Simulation summary

Mn2ZrGe2, (100) film, about 8 Å thick (on the ordered crystal's own axes), with Ni for the outermost Mn by PBEsol+DMFT -> highest long-lived on-site d-electron moment in the paramagnetic (PM) phase 2.083 Bohr magnetons, max. d-shell μ_inst 2.713 Bohr magnetons
SrMg2Rh2 (I4/mmm) by PBEsol+DMFT -> highest long-lived on-site d-electron moment in the paramagnetic (PM) phase 0.046 Bohr magnetons, max. d-shell μ_inst 0.952 Bohr magnetons
awaruite (Ni3Fe), Mo at the Fe position (Mo_Fe), x_Mo = 11.1% by PBEsol+DMFT -> highest long-lived on-site d-electron moment in the paramagnetic (PM) phase 2.580 Bohr magnetons, max. d-shell μ_inst 2.781 Bohr magnetons
NiV2Se6 (C2/m) by PBEsol+DMFT -> highest long-lived on-site d-electron moment in the paramagnetic (PM) phase 0.112 Bohr magnetons, max. d-shell μ_inst 1.810 Bohr magnetons, mass enhancement m*/m 1.199
NiSeO4 (Cmcm), Nb substituting for Se, 1 in 6 by PBEsol+DMFT -> highest long-lived on-site d-electron moment in the paramagnetic (PM) phase 1.855 Bohr magnetons, max. d-shell μ_inst 1.897 Bohr magnetons
Nb2ZnAl3 (P6_3/mmc) by PBEsol+DMFT -> highest long-lived on-site d-electron moment in the paramagnetic (PM) phase 0.074 Bohr magnetons, max. d-shell μ_inst 1.744 Bohr magnetons
Nb4WCr3N4 (Amm2), neutral missing Cr atom (v_Cr) (14-fold site), supercell of 24 atoms by PBEsol+DMFT -> highest long-lived on-site d-electron moment in the paramagnetic (PM) phase 0.303 Bohr magnetons, max. d-shell μ_inst 1.962 Bohr magnetons
MnAu5Al (P4/mmm) by PBEsol+DMFT -> highest long-lived on-site d-electron moment in the paramagnetic (PM) phase 3.963 Bohr magnetons, max. d-shell μ_inst 4.029 Bohr magnetons